Simulation summary

Formula; System; Functional; Remark; Result
gas-phase dissociative electron attachment e⁻ + GaHEt2 → GaEt2 + H⁻; -; ωB97M-V//ωB97X-D3(BJ); not checked against measurements; E_th (thermochemical, 0 K) 2.64 eV
aqueous [RuF2(H2O)4]; octahedral, singlet; ωB97M-V/SMD//B3LYP-D4 with 12 explicit outer waters; -; total charge on the outer waters from IAO population analysis 0.04 e
gas-phase dissociative electron attachment e⁻ + MoCl(PMe3) → MoCl⁻ + PMe3; -; ωB97M-V//ωB97X-D3(BJ); "not checked against measurements; a ground state's spin is unsure"; E_th (thermochemical, 0 K) 0.47 eV
β phase of the clean GaAs(001)-c(4×4) surface; reaction 2 As (top layer) → As2(g) + a dimer vacancy (desorption of a group V dimer) at the two atoms of one dimer (bare As and bare As), central dimer of the block, 1.28 nm² surface cell; r²SCAN+rVV10; for the first to leave a perfect terrace; zero-point correction to ΔE_rxn, to the separated products -0.05 eV